First-principles data

HSE run on monoclinic HfO2 (P21/c), La on Hf's site, charge +2, spin 3/2, about C1 symmetry, nucleus: O with 3 Hf at 2.09 to 2.24 Å and 1 O at 2.31 Å, 8.01 Å from the atom with the most spin (remark: a lower, rearranged state exists) finished: principal ¹⁷O hyperfine value (smallest in size) = 3.83 MHz, principal ¹⁷O hyperfine value (middle in size) = 4.30 MHz, principal ¹⁷O hyperfine value (largest in size) = -62.1 MHz, core-polarization part of the isotropic ¹⁷O hyperfine coupling = 18.9 MHz
HSE run on alpha-Al2O3 (R-3c), C on O's site next to Zn on Al's site, charge -1, spin 1, about C1 symmetry, nucleus: O with 3 Al at 1.82 to 1.93 Å and 1 Zn at 1.96 Å, 2.88 Å from the atom with the most spin finished: principal ¹⁷O hyperfine value (smallest in size) = -11.3 MHz, principal ¹⁷O hyperfine value (middle in size) = -11.6 MHz, principal ¹⁷O hyperfine value (largest in size) = -20.3 MHz, core-polarization part of the isotropic ¹⁷O hyperfine coupling = 2.14 MHz